Simulation summary

r2SCAN meta-GGA predicts that CsVN₂ (space group Cmce) has a volume of 20.6 Å³ per atom.
r2SCAN+U gives RuV₃O₈ (space group C2/m) a volume of 10.0 Å³ per atom.
r2SCAN meta-GGA predicts that La₂Rh₂In (space group P4/mbm) has a volume of 23.4 Å³ per atom.
r2SCAN meta-GGA gives Fe₂Sc₂F₁₃ (space group P4̄) a volume of 14.2 Å³ per atom.
DFT (PBE) gives Ti8Rh (space group R-3) a volume of 16.7 Å³ per atom.
r2SCAN meta-GGA gives K2CdPdF6 (space group Fm-3m) a volume of 16.3 Å³ per atom.
r2SCAN meta-GGA predicts that CdSbO2F (space group Pnma) has a volume of 14.9 Å³ per atom.
r2SCAN+rVV10 predicts that Rb2CuRhBr6 (space group Fm-3m) has a volume of 26.9 Å³ per atom.
DFT (PBE) predicts that Zr₂GeTe₂ (space group R3̄m) has a volume of 26.7 Å³ per atom.
r2SCAN+rVV10 gives Na₂CoS₂ (space group P4₂/nmc) a volume of 20.2 Å³ per atom.
r2SCANh gives CsIBr (space group I4/mmm) a volume of 50.1 Å³ per atom.
r2SCAN+U predicts that CoS2O7 (space group C2) has a volume of 13.2 Å³ per atom.